Simulation summary

Q: What does r²SCAN+U give for Cu3MgO4 in P-43n?
A: The maximum magnetic moment on an individual atom is 0.62 μ_B, the μ_0M_s is 0.00 T and the lowest energy among non-FM spin configurations, referenced to FM is -20.5 meV per magnetic atom.

Task: estimate the r²SCAN+U+rVV10 result for CoSbF6 in P-1.
Answer: maximum magnetic moment on an individual atom 2.65 μ_B, μ_0M_s 0.00 T and lowest energy among non-FM spin configurations, referenced to FM -13 meV per magnetic atom

Q: What does r2SCAN give for TiCo2Zn in I4/mmm?
A: The maximum magnetic moment on an individual atom is 1.15 μ_B, the μ_0M_s is 0.00 T, the abs(P(EF)) is 0.00 % and the lowest energy among non-FM spin configurations, referenced to FM is -40 meV per magnetic atom.

Q: What does r²SCAN+rVV10 give for Co2RhSb3 in P2/m?
A: The maximum magnetic moment on an individual atom is 1.98 μ_B, the μ_0M_s is 0.29 T and the abs(P(EF)) is 24 %.